DFT results

Compound	Symmetry	Case	Theory	Remark	E_vac − E_VBM [eV]
FrNbF6	R-3	(11-20) surface, 12.2 Å film	GGA-PBEsol	-	9.4
HfSnSSe3	-	neutral Se vacancy (V_Se) (site 2 of 3) in a sheet, supercell size: 24 atoms	HSE	-	6.3
ordered CdS0.2Te0.8(010) surface	#8	4.5 Å slab	GGA-PBEsol	-	5.5
lithia(100) surface	#136	10.7 Å slab	EV93	-	2.9
FrNaH2(100) surface	#129	4.5 Å slab	r2SCAN+SOC	-	4.0
In2Po5	#12	ultrathin sheet, 1 layer thick	r2SCAN+D3(BJ)	-	4.8
Sn2HfSiO6	R3	sheet, 4 layers	rVV10	doubtful	4.6
1T-hafnium disulphide	#164	ultrathin sheet, 3 ML	rev-vdW-DF2	-	6.5
ScBiO3(100) surface	#62	8.8 Å slab	HSE	-	6.1
BaTiO3	P21/m	(001) surface, 12.6 Å film	vdW-DF	-	4.9
Cu2CdGeSTe3(010) surface	#8	4.2 Å slab	HSE	-	5.8
Zr2N2O	I4/mmm	(101) surface, 11.3 Å film	r²SCAN	-	5.1
YAgS2(11-20) surface	#156	4.0 Å slab	r²SCAN	-	5.7
CuIn2AsSe2	I-4m2	(100) surface, 8.4 Å film	AM05	-	4.6
RbLiWO4(100) surface	#82	14.4 Å slab	GGA-PBEsol	-	6.9
InGaPSb(010) surface	#8	6.3 Å slab	GGA-PBEsol	-	5.0
YSc2N3(100) surface	#129	8.2 Å slab	HSE	-	3.1
MgSnO2	Pmm2	sheet, 1 layer	r²SCAN	doubtful	4.7
Ca2CdSb2	Cmc21	(100) surface, 9.2 Å film	BEEF-vdW	-	4.3
AlB2PAs2(100) surface	#44	3.5 Å slab	HLE17	-	6.8
vanadium dioxide(100) surface	#2	13.8 Å slab	r²SCAN	-	4.7
ZrPd2O6(11-20) surface	#162	10.2 Å slab	GGA-PBEsol	-	6.5
scandium tribromide	#148	ultrathin sheet, 4 ML	r2SCAN+SOC	-	7.4
RbCdGeAs2(110) surface	#2	12.5 Å slab	GGA-PBEsol	-	3.8
SrY2Te4(110) surface	#63	8.3 Å slab	GGA-PBEsol	-	5.3
Ba2TeH2(101) surface	#139	12.4 Å slab	r²SCAN	-	2.8
In2B2PAs3(010) surface	#8	9.3 Å slab	r²SCAN	-	4.5
MgHg2S3(100) surface	#36	18.4 Å slab	rev-vdW-DF2	-	6.1
SrReF6(001) surface	#225	13.0 Å slab	r2SCAN+rVV10	-	5.7
WMoS3Se	#12	ultrathin sheet, 2 ML	vdW-DF-cx	-	5.7
Mg2CdZnTe4	R3m	(11-20) surface, 4.5 Å film	HSE	-	6.2
InRhBr6	C2	sheet, 2 layers	rev-vdW-DF2	-	6.6